Calculated properties

MnCo2InGa2 intermetallic [I4/mmm, no. 139] / DFT-r2SCAN (remark: doubtful) / formation energy per atom -0.1 eV atom⁻¹